Simulation summary

When Hf2TiSiO8 (P2) is calculated with GGA-PBEsol (remark: doubtful: the cell and its end members may not have kept one structure), the mixing enthalpy with respect to P2/c HfTiO4 and P2/c HfSiO4 is -5.750 meV per atom.